DFT results

Task: estimate the DFT (r2SCAN) result for MgCd2Zn3Te6 in Cm.
Answer: volume 31.6 Å³/atom